{"formula": "Cd6S3Se2Te", "sg": "Cm, #8", "xc": "GGA-PBEsol", "smallest first-neighbour distance of tellurium [Å]": 2.755, "longest Te bond length in the first coordination shell [Å]": 2.787}
{"formula": "WV3SeTe7", "sg": "Pm", "xc": "r²SCAN+rVV10", "smallest first-neighbour distance of tellurium [Å]": 2.626, "longest Te bond length in the first coordination shell [Å]": 2.831}
{"formula": "ordered PtS0.75Se0.75Te0.5", "sg": "Pm, #6", "xc": "PBE+D3(BJ)", "smallest first-neighbour distance of tellurium [Å]": 2.635, "longest Te bond length in the first coordination shell [Å]": 2.670}
{"formula": "CdMnSeTe", "sg": "Cm, #8", "xc": "GGA-PBEsol", "smallest first-neighbour distance of tellurium [Å]": 2.674, "longest Te bond length in the first coordination shell [Å]": 2.791}
{"formula": "ordered Mg0.25Cd0.25Zn0.5Te", "sg": "Cm, #8", "xc": "GGA-PBE", "smallest first-neighbour distance of tellurium [Å]": 2.679, "longest Te bond length in the first coordination shell [Å]": 2.856}
{"formula": "ordered WSe1.75Te0.25", "sg": "Cm, #8", "xc": "PBE+D3(BJ)", "smallest first-neighbour distance of tellurium [Å]": 2.709, "longest Te bond length in the first coordination shell [Å]": 2.710}
{"formula": "ordered Hg0.125Zn0.875Se0.125Te0.875", "sg": "Pm, #6", "xc": "r²SCAN", "smallest first-neighbour distance of tellurium [Å]": 2.624, "longest Te bond length in the first coordination shell [Å]": 2.785}
{"formula": "ordered ZnS0.1Se0.8Te0.1", "sg": "Cm, #8", "xc": "GGA-PBEsol", "smallest first-neighbour distance of tellurium [Å]": 2.563, "longest Te bond length in the first coordination shell [Å]": 2.592}
{"formula": "iridium ditelluride", "sg": "C2/m, #12", "xc": "r²SCAN", "smallest first-neighbour distance of tellurium [Å]": 2.614, "longest Te bond length in the first coordination shell [Å]": 2.971}
{"formula": "ordered W0.5Mo0.5Te1.25S0.25Se0.5", "sg": "Cm, #8", "xc": "r²SCAN+rVV10", "smallest first-neighbour distance of tellurium [Å]": 2.708, "longest Te bond length in the first coordination shell [Å]": 2.735}
{"formula": "ordered GeS0.375Se0.25Te0.375", "sg": "C2/m, #12", "xc": "r²SCAN", "smallest first-neighbour distance of tellurium [Å]": 2.819, "longest Te bond length in the first coordination shell [Å]": 3.136}
{"formula": "Ge2BiSb3Te8", "sg": "Pm, #6", "xc": "rev-vdW-DF2", "smallest first-neighbour distance of tellurium [Å]": 2.851, "longest Te bond length in the first coordination shell [Å]": 3.280}
{"formula": "ordered GeS0.25Se0.5Te0.25", "sg": "Pm, #6", "xc": "rVV10", "smallest first-neighbour distance of tellurium [Å]": 2.774, "longest Te bond length in the first coordination shell [Å]": 2.847}
{"formula": "CdZn3Se2Te2", "sg": "Pm", "xc": "r²SCAN", "smallest first-neighbour distance of tellurium [Å]": 2.622, "longest Te bond length in the first coordination shell [Å]": 2.800}
{"formula": "ordered W0.5Mo0.5Te2", "sg": "P21/m, #11", "xc": "PBE+D3(BJ)", "smallest first-neighbour distance of tellurium [Å]": 2.696, "longest Te bond length in the first coordination shell [Å]": 2.814}
{"formula": "ordered Sn0.5Ge0.5Bi2Te4", "sg": "C2/m, #12", "xc": "GGA-PBE", "smallest first-neighbour distance of tellurium [Å]": 3.008, "longest Te bond length in the first coordination shell [Å]": 3.377}
{"formula": "WSeTe", "sg": "Cm", "xc": "rVV10", "smallest first-neighbour distance of tellurium [Å]": 2.746, "longest Te bond length in the first coordination shell [Å]": 2.768}
{"formula": "Ti5Te2Se2", "sg": "C2/m, #12", "xc": "GGA-PBEsol", "smallest first-neighbour distance of tellurium [Å]": 2.754, "longest Te bond length in the first coordination shell [Å]": 2.904}
{"formula": "Pb4SnS2Te3", "sg": "C2/m, #12", "xc": "GGA-PBEsol", "smallest first-neighbour distance of tellurium [Å]": 3.118, "longest Te bond length in the first coordination shell [Å]": 3.269}
{"formula": "ordered CdSe0.5Te0.5", "sg": "Cm, #8", "xc": "GGA-PBEsol", "smallest first-neighbour distance of tellurium [Å]": 2.777, "longest Te bond length in the first coordination shell [Å]": 2.817}
{"formula": "ordered WS1.75Te0.25", "sg": "Cm, #8", "xc": "PBE+D3(BJ)", "smallest first-neighbour distance of tellurium [Å]": 2.707, "longest Te bond length in the first coordination shell [Å]": 2.709}
{"formula": "Pb3Se2Te", "sg": "C2/m, #12", "xc": "DFT-LDA", "smallest first-neighbour distance of tellurium [Å]": 3.135, "longest Te bond length in the first coordination shell [Å]": 3.162}
{"formula": "Re2WMoTe8", "sg": "Pm", "xc": "PBE+D3(BJ)", "smallest first-neighbour distance of tellurium [Å]": 2.657, "longest Te bond length in the first coordination shell [Å]": 2.814}
{"formula": "HfSeTe", "sg": "P2/m", "xc": "PBE+D3(BJ)", "smallest first-neighbour distance of tellurium [Å]": 2.864, "longest Te bond length in the first coordination shell [Å]": 2.868}